Simulation summary

| Crystal | Space group | Functional | Remark | Result |
|---|---|---|---|---|
| GaLa₂SbO₇ | Imma, No. 74 | r²SCAN | - | stiffness coefficient c11 290 GPa; stiffness coefficient c12 113 GPa; stiffness coefficient c13 135 GPa; stiffness coefficient c22 287 GPa; stiffness coefficient c23 107 GPa; stiffness coefficient c33 266 GPa |
| C₂₀H₂₀N₆NiO₁₀ | P1̄, No. 2 | r2SCAN+rVV10 | - | stiffness coefficient c44 5.1 GPa; stiffness coefficient c55 13.3 GPa; stiffness coefficient c66 9.4 GPa; stiffness coefficient c14 -4.0 GPa; stiffness coefficient c15 7.1 GPa; stiffness coefficient c16 -3.2 GPa |
| SrSeO₃ (strontium selenite) | P2₁/c, No. 14 | r²SCAN | - | stiffness coefficient c46 -5.4 GPa |
| ScGa2MoO6 | C2/c | r2SCAN+U | - | stiffness coefficient c44 79.9 GPa; stiffness coefficient c55 67.0 GPa; stiffness coefficient c66 63.6 GPa; stiffness coefficient c15 -2.6 GPa; stiffness coefficient c25 8.4 GPa; stiffness coefficient c35 1.1 GPa |
| Zr3CS3 | P21/m | r²SCAN | - | stiffness coefficient c11 168 GPa; stiffness coefficient c12 60.0 GPa; stiffness coefficient c13 30.0 GPa; stiffness coefficient c22 230 GPa; stiffness coefficient c23 29.7 GPa; stiffness coefficient c33 201 GPa |
| CrLi₂Cl₄ | C2/m, No. 12 | r2SCAN+U | - | stiffness coefficient c46 1.5 GPa |
| Ni3Sn-type Rh₃Mo | - | r²SCAN | - | stiffness coefficient c11 492 GPa; stiffness coefficient c12 187 GPa; stiffness coefficient c13 195 GPa; stiffness coefficient c33 540 GPa; stiffness coefficient c44 123 GPa |
| Sn₂LaCa₃ | Pmc2₁, No. 26 | r²SCAN | - | stiffness coefficient c11 66.6 GPa; stiffness coefficient c12 24.7 GPa; stiffness coefficient c13 30.5 GPa; stiffness coefficient c22 75.4 GPa; stiffness coefficient c23 26.2 GPa; stiffness coefficient c33 46.3 GPa |
| ZrCo6Ge6 | P6/mmm | r²SCAN | - | stiffness coefficient c11 319 GPa; stiffness coefficient c12 91.7 GPa; stiffness coefficient c13 116 GPa; stiffness coefficient c33 442 GPa; stiffness coefficient c44 95.4 GPa |
| Al₅Cu₅La₂ | Pmmm, No. 47 | r²SCAN | - | stiffness coefficient c11 196 GPa; stiffness coefficient c12 56.7 GPa; stiffness coefficient c13 67.4 GPa; stiffness coefficient c22 168 GPa; stiffness coefficient c23 69.0 GPa; stiffness coefficient c33 158 GPa |
| SnNiGd | Pnma, No. 62 | r²SCAN | - | stiffness coefficient c44 50.0 GPa; stiffness coefficient c55 48.5 GPa; stiffness coefficient c66 50.8 GPa |
| Zn₃Pd₄MgLa₂ | P4̄m2, No. 115 | r²SCAN | - | stiffness coefficient c11 113 GPa; stiffness coefficient c12 72.7 GPa; stiffness coefficient c13 84.1 GPa; stiffness coefficient c33 119 GPa; stiffness coefficient c44 23.1 GPa; stiffness coefficient c66 24.4 GPa |
| Zn₂Ca₂Ba | Cmmm, No. 65 | r²SCAN | - | stiffness coefficient c44 15.0 GPa; stiffness coefficient c55 20.0 GPa; stiffness coefficient c66 16.6 GPa |
| Nb₂P₄O₁₅ | P2₁, No. 4 | r²SCAN | - | stiffness coefficient c44 51.0 GPa; stiffness coefficient c55 37.2 GPa; stiffness coefficient c66 52.9 GPa; stiffness coefficient c15 -9.6 GPa; stiffness coefficient c25 -4.2 GPa; stiffness coefficient c35 -2.4 GPa |
| TcCaO₃ | Pnma, No. 62 | r²SCAN | - | stiffness coefficient c11 313 GPa; stiffness coefficient c12 107 GPa; stiffness coefficient c13 171 GPa; stiffness coefficient c22 358 GPa; stiffness coefficient c23 104 GPa; stiffness coefficient c33 281 GPa |
| Ga₄Ir₄Sr₃ | I4̄3m, No. 217 | r²SCAN | - | stiffness coefficient c11 172 GPa; stiffness coefficient c12 77.5 GPa; stiffness coefficient c44 44.2 GPa |
| Mg4RhPd2Ag | R-3m | r²SCAN | elastically unstable | stiffness coefficient c11 161 GPa; stiffness coefficient c12 80.5 GPa; stiffness coefficient c13 57.5 GPa; stiffness coefficient c33 179 GPa; stiffness coefficient c44 15.0 GPa; stiffness coefficient c14 -31.0 GPa |
| Pt₃MgO₆ | Cmmm, No. 65 | r²SCAN | - | stiffness coefficient c11 352 GPa; stiffness coefficient c12 153 GPa; stiffness coefficient c13 128 GPa; stiffness coefficient c22 357 GPa; stiffness coefficient c23 139 GPa; stiffness coefficient c33 357 GPa |
| TiNi (nickel titanium) | P31m, No. 157 | r²SCAN | - | stiffness coefficient c11 218 GPa; stiffness coefficient c12 141 GPa; stiffness coefficient c13 138 GPa; stiffness coefficient c33 197 GPa; stiffness coefficient c44 49.7 GPa; stiffness coefficient c15 -10.7 GPa |
| Al₄CoNd | Pmma, No. 51 | r²SCAN | - | stiffness coefficient c11 170 GPa; stiffness coefficient c12 67.6 GPa; stiffness coefficient c13 46.1 GPa; stiffness coefficient c22 199 GPa; stiffness coefficient c23 55.0 GPa; stiffness coefficient c33 177 GPa |
| Tl2MnSnTe4 | I-42m | r2SCAN+rVV10 | - | stiffness coefficient c11 40.8 GPa; stiffness coefficient c12 17.9 GPa; stiffness coefficient c13 17.4 GPa; stiffness coefficient c33 58.1 GPa; stiffness coefficient c44 15.8 GPa; stiffness coefficient c66 14.0 GPa |
| Fe₇Ge₃ | C2/m, No. 12 | r²SCAN | - | stiffness coefficient c46 -3.6 GPa |
| K2CoS2 | Ibam | r2SCAN+rVV10 | - | stiffness coefficient c44 6.2 GPa; stiffness coefficient c55 15.7 GPa; stiffness coefficient c66 10.4 GPa |
| Zn₂Ag₃Sr₂ | C2/m, No. 12 | r²SCAN | - | stiffness coefficient c46 3.9 GPa |
| Sr2ZnIn2 | C2/m | r²SCAN | - | stiffness coefficient c11 56.7 GPa; stiffness coefficient c12 25.5 GPa; stiffness coefficient c13 19.1 GPa; stiffness coefficient c22 60.0 GPa; stiffness coefficient c23 25.6 GPa; stiffness coefficient c33 61.6 GPa |
| C₁₀H₁₂N₂O₄Zn | P2/c, No. 13 | r2SCAN+rVV10 | - | stiffness coefficient c46 -4.9 GPa |
| La5Se6 | C2/m | r2SCAN+rVV10 | - | stiffness coefficient c11 97.4 GPa; stiffness coefficient c12 30.1 GPa; stiffness coefficient c13 45.2 GPa; stiffness coefficient c22 97.2 GPa; stiffness coefficient c23 45.5 GPa; stiffness coefficient c33 81.8 GPa |
| La4SiSbTe2 | P2/m | r2SCAN+rVV10 | - | stiffness coefficient c44 49.1 GPa; stiffness coefficient c55 48.1 GPa; stiffness coefficient c66 35.5 GPa; stiffness coefficient c15 -19.6 GPa; stiffness coefficient c25 20.3 GPa; stiffness coefficient c35 0.0 GPa |
| IrFeCaGe₂ | I4̄m2, No. 119 | r²SCAN | - | stiffness coefficient c11 177 GPa; stiffness coefficient c12 63.1 GPa; stiffness coefficient c13 80.4 GPa; stiffness coefficient c33 171 GPa; stiffness coefficient c44 59.0 GPa; stiffness coefficient c66 53.6 GPa |
| LiZnBO3 | P-1 | r²SCAN | - | stiffness coefficient c45 -3.2 GPa; stiffness coefficient c46 -6.0 GPa; stiffness coefficient c56 10.5 GPa |
| SrSbAs | P2₁/m, No. 11 | r2SCAN+rVV10 | - | stiffness coefficient c46 2.7 GPa |
| In₅CoEr | P4/mmm, No. 123 | r²SCAN | - | stiffness coefficient c11 138 GPa; stiffness coefficient c12 45.2 GPa; stiffness coefficient c13 51.1 GPa; stiffness coefficient c33 136 GPa; stiffness coefficient c44 35.0 GPa; stiffness coefficient c66 43.3 GPa |